Simulation summary

- ordered MgSn0.5Ge0.5P2 in No. 82, Cu_Sn: the study of a defect (r2SCAN, along one configuration coordinate) full width at half height of the defect luminescence band at 300 K 0.23 eV, Huang–Rhys parameter S of the defect center 5.5
- willemite (Zn2SiO4), Li_Zn: r2SCAN, against HSE06's band edges min(E_T − E_V, E_C − E_T) for the deepest defect level 1.54 eV, acceptor transition level relative to the valence band maximum 1.54 eV, classical barrier for nonradiative carrier capture 0.94 eV, E_peak of the acceptor emission 2.11 eV
- Hf5BN4 in No. 87, dilute Si impurity: PBEsol heat of solution of silicon on the nitrogen sublattice 1.88 eV, heat of solution of silicon on the nitrogen sublattice at the solubility limit 3.78 eV, relaxation volume of Si on the N site 13.4 Å3
- Sr7Bi12MgO38 in R3: r2SCANh net spin moment 0.00 μB/atom
- LiSc3Ru2 in No. 164: r2SCAN B_0 105 GPa
- Zr3PdC in No. 63: r2SCAN formation energy E_f of the most favorable swap defect between two different elements 3.27 eV
- OsAl3 in No. 136: r2SCAN+rVV10 B_0 136 GPa
- TmCoSi3 in No. 65: r2SCAN (remark: 4f moments left out) net spin moment 0.00 μB/atom
- Ni7RhGe8 in No. 2: r2SCAN B_0 153 GPa
- V5SiB2 T2 phase, (001) face: r2SCAN surface energy γ 3.03 J m-2
- CoTiO3 in No. 161: r2SCAN shear modulus of elasticity 67 GPa, Young's modulus (Y) 181 GPa
- Na3AlSe3 in No. 14: the study of doping limits (r2SCAN+rVV10, against HSE06's band edges) n-type doping limit below the CBM 0.45 eV, p-type doping limit relative to the valence band maximum 0.45 eV, max(n-type doping limit below CBM, p-type doping limit above VBM) 0.45 eV